crystal; space group; case; theory; remark; result
oxidative reaction of CH3C(O)OOH with the Ge–Ge linkage of Ge(GeH₃)(OH)F–GeH₃ (a molecular model of germanium) in aqueous medium; -; 3 further explicit waters, etchant at 1 mol/L, multistep oxidation; ωB97M-V/SMD//B3LYP-D4; "this method missed its lab check; probably too high, as this functional overestimates saddles with a long O-O bond"; free energy of the second transition state (Ge–O bond forming, Ge–Ge and O–O bonds breaking, hydrogen transfer) with respect to the isolated reactants at 25 °C 105.5 kJ/mol
MoCl₄ adsorbed on Mo(321) already carrying 10.8 O adatoms per square nanometre; -; 1.11 nm² cell; r2SCAN+rVV10//rev-vdW-DF2; "the same calculation in rev-vdW-DF2 missed its lab check on clean surfaces; the layer rearranges into a higher form than its reference, and a lower one may exist; it may split as it lands; an adsorbed state may be short-lived"; ΔE_ads relative to the clean surface (positive = weaker adsorption) 2.67 eV
cubic WN; Pm3̄m; migration of the Os interstitial; PBEsol on r2SCAN geometries; "not checked against measurements; a lower, disordered structure isn't counted"; true interstitial energy above the ground-state configuration on a host lattice site 0.49 eV
HfSiO4; I41/amd; vanadium (V, which isn't a vacancy) on Hf's site, charge -2, spin 3/2, about C2v symmetry; HSE06; -; "net unpaired spin on all hafnium atoms combined 0.02 electrons; net unpaired spin on all oxygen atoms combined 0.23 electrons; net unpaired spin on all silicon atoms combined 0.02 electrons; net unpaired spin on all vanadium atoms combined 2.73 electrons"
bare Rh(111); -; band of the antisymmetric deformation of CH3 bonded to O (2 modes per cell) at the reacting site before the step OMe* + H* → MeOH (earlier: MeOH dissociates at a bond to H), 1.0 nm² cell; PBEsol; not checked against measurements; IR band intensity per simulation cell (electric field along the surface normal) 0.0 km/mol
amorphous indium-gallium oxide (1:5 In:Ga); -; "Ga atom (with a share of the trapped electrons; neighbours O at 1.87 and 1.92 Å; H at 1.69 Å; nearest metal Ga at 2.47 Å; 1.69 Å from the defect) at an O vacancy with one H 2.8 Å away (charge -1; as H on metal; the missing O was bonded to 3 Ga; the metals nearest to the vacant site are Ga at 1.5 Å, Ga at 1.7 Å, Ga at 2.2 Å, Ga at 3.2 Å and Ga at 3.3 Å)"; r²SCAN; "such values missed their lab check; a learned potential made the glass; metals trap two of the electrons, and in HSE06 such forms are almost never as stable as charge +1"; "C_Q (e²qQ/h) of ⁷¹Ga -20.8 MHz; asymmetry parameter of the nuclear quadrupole interaction 0.76"
amorphous Ga2O3; -; "Ga atom (bonded to 4 O; to 5 O without the defect; 3.47 Å from the defect) at an O vacancy (charge 0; the missing O was bonded to 3 Ga; nearest metals Ga at 1.6 Å, Ga at 1.7 Å, Ga at 1.8 Å, Ga at 3.2 Å and Ga at 3.4 Å)"; r²SCAN; "such values missed their lab check; a learned potential made the glass"; "C_Q (e²qQ/h) of ⁷¹Ga 26.9 MHz; asymmetry parameter of the nuclear quadrupole interaction 0.01"
O_i defect in amorphous In-Ga-Zn oxide, cation ratio In:Ga:Zn = 3:2:1; -; at a site where it rests at charge 0 as a peroxide ion, with O bonded to Ga at 1.88 Å, In at 2.26 Å, and O bonded to In at 2.10 Å, In at 2.24 Å; r²SCAN; "a learned potential made the glass; not checked against measurements, and a related check on crystals missed; one site in one model"; (0/2-) charge transition level above the VBM 0.55 eV
cubic Nb; Im3̄m; in shear on (110) along [001], other stresses relaxed; r²SCAN; the structure may change to another form before the highest stress; "min. phonon freq. (21% shear strain, small-supercell q-points, excl. Γ acoustic modes, imaginary if < 0) 2.51 THz; min. phonon freq. (31.5% shear strain, small-supercell q-points, excl. Γ acoustic modes, imaginary if < 0) 1.28 THz"
Al(N(CH3)2)2(CH3O) adsorbed on Al-terminated D023-ZrAl3(110); -; -; RPBE//rev-vdW-DF2; the same calculation in rev-vdW-DF2 missed its lab check; "chemisorption or physisorption energy (negative if bound) -1.77 eV; formation energy relative to Al(s), CH₄(g), NH₃(g), H₂O(g) and H₂(g) 3.20 eV"
aqueous [Ge(C₆H₅O)(OH)₃(H₂O)] complex; -; "trigonal bipyramidal, singlet, ligand bound by 1 phenolic O; ligand, in any protonation state: phenolate"; B3LYP-D4/C-PCM with no outer waters; -; highest normal-mode frequency (harmonic) 3813 cm-1
a Ga dangling bond (backed by three As) near the interface of HfO2 on GaAs(110); -; 1.0 Å into the GaAs from interface 2, the lower (110) face of GaAs against HfO2, total charge 0, reaction: Ga• + HCl → Ga-Cl + H; r²SCAN; "one path at one site in one model; not checked against measurements"; total-energy change from separated reactants to separated products 0.82 eV
NF₃ adsorbate on a fluorinated anatase TiO₂(101) slab with 5.2 nm⁻² terminal F and 5.2 nm⁻² bridging F; -; coverage 0.86 per nm², intact; rev-vdW-DF2//r2SCAN+rVV10; not checked against measurements; E_slab+ads − E_slab − E_ads,free -0.14 eV
bond scission SiH₂I₂* → SiHI₂* + H* on Ru/Si-terminated CsCl-structure RuSi(110) bearing 2.1 coadsorbed trimethylenemethane per nm²; -; 0.97 nm² cell, tmm: trimethylenemethane; optB88-vdW//rev-vdW-DF2; "the same calculation in rev-vdW-DF2 missed its lab check on clean surfaces' barriers; the surface itself rearranges; the layer rearranges into a higher form than its reference, and a lower one may exist; it may split as it lands; the barrier may be too low, as DFT didn't follow the whole path"; forward activation barrier from the adsorbed reactant 0.11 eV
ordered Hf₀.₅Zr₀.₅O₂; Pc; defect pair of W replacing Hf and Al replacing Zr, polar orthorhombic phase, Hf and Zr in alternate (001) planes, charge -1, spin 1, about C1 symmetry; HSE06; -; "net unpaired spin on all aluminum atoms combined 0.01 electrons; net unpaired spin on all hafnium atoms combined 0.02 electrons; net unpaired spin on all oxygen atoms combined 0.40 electrons; net unpaired spin on all tungsten atoms combined 1.52 electrons; net unpaired spin on all zirconium atoms combined 0.04 electrons"
a-ZrO₂/a-Al₂O₃ stack; -; "O atom (bonded to 3 Zr at 1.99 to 2.12 Å; 2.6 Å from the defect's centre; 1.5 Å into the amorphous ZrO2 from the interface) at an O vacancy (charge +2; 1.9 Å into the amorphous ZrO2 from the interface) in a stack"; HSE06 ΔSCF; "atoms' shifts narrowly missed their lab check; one small model of the interface; includes a wider rearrangement of the stack; atoms move off their sites; the defect has rebonded away from its first site"; O 1s BE shift (reference: mean peak position inside the amorphous ZrO₂, defect absent) 0.68 eV
4H-SiC; -; interstitial P atom; HSE06; the guest may have taken a host atom's site; distance between P and its nearest neighbor C in the +5 charge state 1.75 Å
amorphous form of In₂O₃; -; In atom (bonded to 5 O at 2.07 to 2.20 Å) (the lower in coupling of 2 such), defect-free, quenched sample 6; r2SCAN with semicore states; "such values missed their lab check, which had only other elements; a learned potential made the glass"; C_Q(¹¹⁵In) -242 MHz
Mo3Si; Pm-3n; Cr3Si-type structure, in tension along [100], other stresses relaxed; r²SCAN; past the first instability in r2SCAN; "strain energy at 20% tensile strain 444.7 meV per atom; strain energy at 22.5% tensile strain 526.0 meV per atom; strain energy at 25% tensile strain 608.2 meV per atom; strain energy at 27.5% tensile strain 690.6 meV per atom; strain energy at 30% tensile strain 772.8 meV per atom; strain energy at 32.5% tensile strain 854.7 meV per atom"
hexagonal WC; P6̄m2; Pd diffusion via vacancies, on C's site, paired with a vacancy of C; optB86b-vdW on r2SCAN geometries; "not checked against measurements; an upper bound; activation energies built on it missed their lab check"; "in-plane migration barrier, (001) plane 3.61 eV; upper bound on the 3D migration barrier 5.02 eV; highest transition-state energy among the impurity hops, referenced to the ground-state impurity–vacancy complex 1.47 eV"
cyclo[C(CH2CH3)CH2CH2CH2CH] adsorbed on Al/Ru-terminated RuAl(110); -; -; rev-vdW-DF2; this method missed its lab check; "chemisorption or physisorption energy (negative if bound) -1.43 eV; energy of formation from CH₄(g) and H₂(g) 4.45 eV"
unsupported w-ZnO(112̄0) film (P6_3mc, 10 cation layers); -; with 1 × (O replaced by 2 Cl) on each face per 29 Å² cell; one-shot HSE06 on r2SCAN+rVV10 orbitals and geometries; not checked against measurements; "E_surf (mean of both faces, relative to the crystal and free HCl and H2O at 0 K) 0.07 J/m2; energy relative to the bulk wurtzite (P63mc) phase and free HCl and H2O at 0 K 13.6 meV per cation; substitution energy per O replaced with 2 Cl, relative to the clean slab, with HCl as reactant and H₂O as by-product (negative if exothermic) -1.752 eV; IP − IP_bare (each from the bulk valence band edge and averaged over both faces) 0.28 eV"
Mg/Mo co-substituted wurtzite AlN with cation-site fractions of 37.5% Mg and 12.5% Mo; -; stress-free, one quasi-random Al24Mg18Mo6N48 cell, uniform polarization reversal through the layered hexagonal structure; r2SCAN+rVV10; an electronic state is unsure; "volume per cation site at the transition state 22.35 Å^3; ratio of lattice constants c/a at the transition state 1.399"
individual Zr adatom at the Hf(0001) B-step with triangular microfacets; -; -; transition-state theory on RPBE with PBEsol's prefactor; the same calculation in r2SCAN+rVV10 missed its lab check on barriers; single-path hop rate of a step-attached adatom along the step foot at 25 °C 5.9e+10 s⁻¹
antipolar orthorhombic (Pbca) HfO2 with C on 3.12% of the anion sites and compensating vacancies on 3.12% of the O sites; -; stress-free, Hf32C2O60 cell; LDA; not checked against measurements; "minimum pseudocubic lattice parameter 4.979 Å; median of the three pseudocubic lattice parameters 5.025 Å; longest pseudocubic lattice parameter 5.154 Å"
homogeneous gas reaction in which Hf(CH₃)₂I₂ and Al(CH₃)₃ swap ligands to yield Hf(CH₃)₃I and Al(CH₃)₂I; -; -; r2SCAN-D4//ωB97X-D3(BJ); not checked against measurements; enthalpy of reaction at 298 K 29.9 kJ/mol
AlN(10-10), with one NH2 on each top Al and one H on each top N; -; Al atom (bonded to 3 Cl, and to 2 N of the surface) of intact adsorbed AlCl3, coverage 1.08 per nm²; HSE06 ΔSCF on r2SCAN+rVV10 geometries; its lab check passed, but had no case like this; Al 2p3/2 relative binding energy (substrate line set to zero) 1.02 eV
SiO2 on 4H-SiC(11-20); -; "C atom (bonded to 3 Si at 1.78 to 1.81 Å; 2.0 Å from the defect's centre; 5.4 Å into the 4H-SiC from the interface) at a Si vacancy (charge -2; spin moment 2 μB; 3.8 Å into the 4H-SiC from the interface) in a stack"; PBEsol ΔSCF on HSE06 geometries; "atoms' shifts narrowly missed their lab check; one small model of the interface; the mean of any spin-split line"; ΔEB(C 1s) relative to the mean EB inside the 4H-SiC without the defect -2.34 eV
amorphous gallium-zinc oxide (1:2 Ga:Zn); -; "Ga atom (bonded to 4 O; 3.77 Å from the defect) at an O vacancy (charge 0; the missing O was bonded to 1 Ga and 3 Zn; nearest metals Zn at 1.5 Å, Ga at 1.7 Å, Zn at 2.2 Å, Zn at 2.2 Å and Zn at 3.3 Å)"; r²SCAN; "such values missed their lab check; a learned potential made the glass"; "C_Q (e²qQ/h) of ⁷¹Ga 17.1 MHz; asymmetry parameter of the nuclear quadrupole interaction 0.86"
cubic AlNi₃; Pm3̄m; randomly distributed O interstitials, 12.0 per 100 lattice sites, begun with parallel moments; PBEsol; -; "typical nearest-neighbor distance d(O–O) 2.52 Å; typical distance d(O–Al) to the closest Al atom 1.91 Å; typical distance d(O–Ni) to the closest Ni atom 1.91 Å; typical nearest-neighbor distance d(Al–Al) 3.45 Å; typical distance d(Al–Ni) to the closest Ni atom 2.40 Å; typical nearest-neighbor distance d(Ni–Ni) 2.44 Å"
bulk GaP (F-43m) in which S substitutes for 6.25% of the P (N_S = 1.5×10²¹ cm⁻³); -; periodic array of neutral dopants, at the undoped r2SCAN lattice, no spin-orbit coupling; HSE06 on r2SCAN geometries; "this method missed its lab check; the sampled k-points may miss some valleys"; "electron optical effective mass (undoped host, same electron concentration, jellium background) 0.405 mₑ; unscreened plasma energy ħω_p of the undoped host at the same electron density in jellium 2.29 eV"
(011̄2) FeF₃ at the fivefold site; -; reaction Fe* + 3 F* + 2 CH4(g) → Fe vacancy + FeF(CH3)2(g) + 2 HF(g) at a top Fe atom (originally bonded to 5 F), 1.33 nm² cell; RPBE//r2SCAN+rVV10; r2SCAN+rVV10 missed its lab check on which materials etch; energy of the overall reaction per atom removed 4.80 eV